{"formula": "OH⁻-induced splitting of Zr(OH)3-OZr(OH)3 (ZrO2 model cluster) at its Zr–O bond under aqueous conditions", "case": "1 M etchant, +2 explicit H2O, hydrolytic cleavage", "xc": "ωB97M-V/C-PCM//B3LYP-D4", "remark": "this method missed its lab check; the change with temperature is unreliable; the metal has fewer neighbors than in many solids, so may react far more easily than its film; the metal may hold too few waters; ωB97M-V's barriers on metals are below measured ones; forms with a further bridge, which can be much lower, were left out", "log10 k (Eyring, per bond, k in s⁻¹, 80 °C, 1 M etchant)": 2.5}
{"formula": "Si–O bond cleavage in Si(OSiH3)(OH)2-OSiH3 (a cluster model of SiO2) by F⁻ in aqueous solution", "case": "no extra explicit H2O, [etchant] = 1 M, associative mechanism", "xc": "PBE0-D3(BJ)/SMD//B3LYP-D4", "remark": "this method missed its lab check; the change with temperature is unreliable; with so few waters the barrier may be far off", "log10 k (Eyring, per bond, k in s⁻¹, 80 °C, 1 M etchant)": 6.8}
{"formula": "aqueous oxidation of the Si-H bond of Si(OSiH3)(SiH3)2-H (a cluster model of silicon's native oxide) by peracetic acid with HF", "case": "nonconcerted oxidation, 3 additional explicit H₂O, 1 M preformed etchant complex", "xc": "PBE0-D3(BJ)/SMD//B3LYP-D4", "remark": "this method missed its lab check; the change with temperature is unreliable", "log10(k_Eyring/s⁻¹) per bond at 80 °C with 1 mol/L pre-associated etchant": -2.7}
{"formula": "aqueous cleavage of the Si-Si bond of Si(OH)F-Si on an edge of a ten-atom cage cut from silicon and capped with H, as on a (100) face (a cluster model of silicon) by acid hydrolysis with H3O⁺", "case": "1 M etchant, 3 more waters treated explicitly, associative channel", "xc": "ωB97M-V/C-PCM//B3LYP-D4", "remark": "this method missed its lab check; the change with temperature is unreliable; probably too high, as the hydronium must stay beside the bond", "log10 k (Eyring, per bond, k in s⁻¹, 80 °C, 1 M etchant)": -10.1, "log10 k (Eyring, per bond, k in s⁻¹, 160 °C, 1 M etchant)": -7.9}
{"formula": "cleavage of the Si–O bond by HF in water for the SiF3-OSi(OH)3 cluster model of SiO2", "case": "no extra explicit H2O, [etchant] = 1 M, associative mechanism", "xc": "r2SCAN-D4/SMD//B3LYP-D4", "remark": "this method missed its lab check; the change with temperature is unreliable", "log10 k (Eyring, per bond, k in s⁻¹, 80 °C, 1 M etchant)": -1.6}
{"formula": "Si–H oxidation in SiH(SiH3)2–H (Si cluster model) by H2O2(aq)", "case": "with 6 extra water molecules treated explicitly, 1 mol L⁻¹ etchant, oxidation via a multistep mechanism", "xc": "r2SCAN-D4/SMD//B3LYP-D4", "remark": "this method missed its lab check; the change with temperature is unreliable", "log10 k (Eyring, per bond, k in s⁻¹, 80 °C, 1 M etchant)": -3.4}
{"formula": "Si-Si bond cleavage in Si(SiH3)3-SiH3 (a cluster model of silicon) by NH2O⁻ in aqueous solution", "case": "1 M etchant, 3 more waters treated explicitly, associative channel", "xc": "LC-ωPBE-D3(BJ)/SMD//B3LYP-D4", "remark": "this method missed its lab check; the change with temperature is unreliable", "log10 k (Eyring, per bond, k in s⁻¹, 80 °C, 1 M etchant)": -4.4}
{"formula": "aqueous-phase Si-O bond breaking of the silylated oxide or low-k film cluster model Si(C2H5)(CH3)2-OSiH3 by HF and H3O⁺ together", "case": "3 extra explicit H2O, [preassociated etchant] = 1 M, direct route, no adduct", "xc": "r2SCAN-D4/SMD//B3LYP-D4", "remark": "this method missed its lab check; the change with temperature is unreliable", "log10(k_Eyring/s⁻¹) per bond at 80 °C with 1 mol/L pre-associated etchant": -1.4}